crystal	space group	measured	theory	rigidity modulus [GPa]	modulus of elasticity in tension [GPa]
V2Ni2AgNaO8	P-1, No. 2	-	r2SCAN+rVV10	30	80
WTeSe	Pnnm, No. 58	-	r2SCAN+rVV10	33	79
calcium nickel oxide (CaNi9O10)	P4/mmm, No. 123	-	r2SCAN+U+rVV10	105	268
intermetallic TaIr8	I4/mmm, No. 139	-	r²SCAN	216	541
GaZn2PN4	I-4, No. 82	-	r2SCAN+rVV10	110	279
InLiSeS	Pna2_1, No. 33	-	r2SCAN+rVV10	16	41
Hf4CN	R-3m, No. 166	-	r²SCAN	79	204
intermetallic Ti8Ta24CuHg7	P4mm, No. 99	-	r²SCAN	54	145
SnMg2PbAg4S8	P-4, No. 81	-	r2SCAN+rVV10	13	36
antimony pentoxide	C2/c, No. 15	-	r²SCAN	89	224
Co3Al2Si	P-3m1	-	r²SCAN	119	301
Y7SnN7	P4/mmm	-	r²SCAN	77	193
zirconium	Fm-3m, No. 225	Zr (P63/mmc): shear modulus 34.1 GPa (298 K), Young's modulus 96.5 GPa (298 K)	r²SCAN	33	88
intermetallic LaIrGa	Pnma, No. 62	-	r²SCAN	20	57
intermetallic Mn4NiBi2	I4/mcm, No. 140	-	r²SCAN	33	85
hafnium tantalum nitride (Hf2Ta2N5)	C2/m, No. 12	-	r²SCAN	162	405
Rb2Ga2O7B2	P2_1/c, No. 14	-	r²SCAN	16	42
Eu2B2O5	P-1, No. 2	-	r²SCAN	28	73
copper(I) perrhenate	P2/c, No. 13	-	r²SCAN	35	95
intermetallic BaMgPt	P4/nmm, No. 129	-	r²SCAN	16	42
Zn25Be2S26	Imm2	-	r²SCAN	34	89
Hf7MgC4N4	R3m, No. 160	-	LDA	196	470
AlB12C6N10	Pmm2, No. 25	-	r²SCAN	93	226
palladium zirconium oxide (PdZrO4)	P2/c, No. 13	-	r²SCAN	70	187
yttrium scandium silicide (Y2Sc3Si4)	Pnma, No. 62	-	LDA	63	157
barium calcium telluride (BaCa2Te3)	P-3m1, No. 164	-	r2SCAN+rVV10	23	58
gold tantalum niobium oxide (AuTaNb2O8)	C2/c, No. 15	-	r²SCAN	27	69
ramsdellite titanium dioxide	Pnma, No. 62	TiO2 (rutile, P42/mnm): shear modulus 115 GPa, Young's modulus 293 GPa (isotropic average)	r2SCAN+U	59	146
cesium monosilicide	P-43n, No. 218	-	r2SCAN+rVV10	6	17
barium zirconium tantalum oxide (Ba2ZrTaO6)	Fm-3m, No. 225	-	r²SCAN	95	243
BaPbAl4O2(BO3)4	R-3	-	r²SCAN	31	84
CaZnC2O6	R-3, No. 148	-	r²SCAN	42	111